Calculated properties

Calculations on a (110)-oriented surface of tetragonal Fe4Pd4Ni (#139) (11.4 Å film) with HSE06 (remark: doubtful: the cells may be in different spin or electronic states, so their differences needn't come from the stated change) yield a density of states within about 0.2 eV of the Fermi energy of 0.322 states/eV per atom and a spin polarisation near the Fermi level of -29.87 %.
Calculations on a (100)-oriented surface of orthorhombic dicalcium cuprate (#71) (8.1 Å film) with HSE06 yield a density of states within about 0.2 eV of the Fermi energy of 0.199 states/eV per atom.
Calculations on ZrZn2Sb (I-4m2) with r2SCAN-L yield a density of states within about 0.2 eV of the Fermi energy of 0.389 states/eV per atom and a mean Fermi velocity ⟨v_F⟩ of 4.916 10⁵ m/s.
Calculations on a (101)-oriented surface of tetragonal Mg5Pd (#123) (12.4 Å film) with r2SCAN+SOC yield a density of states within about 0.2 eV of the Fermi energy of 0.364 states/eV per atom.
Calculations on the (11-20) surface of Mg4Ir2GeSi (P-6m2) (4.2 Å film) with r2SCAN+SOC yield a density of states within about 0.2 eV of the Fermi energy of 0.576 states/eV per atom.
With r2SCAN+D3(BJ), we obtain for tetragonal Ta5Se2 (#139) a density of states within about 0.2 eV of the Fermi energy of 0.560 states/eV per atom.
Calculations on a (100)-oriented surface of orthorhombic SrAgZn2In (#44) (8.7 Å film) with r2SCAN yield a density of states within about 0.2 eV of the Fermi energy of 0.536 states/eV per atom.
With HSEsol, we obtain for the (10-11) surface of LaZn2As2 (P-3m1) (9.7 Å film) a density of states within about 0.2 eV of the Fermi energy of 0.336 states/eV per atom.